DFT results

Compound  Space group  Functional  Total magnetic moment per atom [μ_B/atom]
RbP₄O₆Br  P6/mmm, No. 191  r2SCAN+rVV10  0.00
K6CaTeSe3  P63mc  r2SCAN+rVV10  0.00
NaAgNb₂O₆  Pmc2₁, No. 26  DFT-r2SCAN  0.00
LaOsPO  P4/nmm  DFT-r2SCAN  0.00
Rb₂AgSbCl₆  I4/m, No. 87  r2SCAN+rVV10  0.00
magnesium germanium nitride  I4̄2d, No. 122  DFT-HSE06  0.00
KInO  R3m, No. 160  r2SCAN+rVV10  0.00
RbAgAu  P4/nmm  vdW-DF3-opt2  0.00
KY₂PS₂  P3̄m1, No. 164  DFT-r2SCAN  0.00
cadmium pyrophosphate  C2/m, No. 12  DFT-r2SCAN  0.00
monoclinic HfO2  P21/c  DFT-r2SCAN  0.00
TiIrBe₂  Fm3̄m, No. 225  DFT-r2SCAN  0.00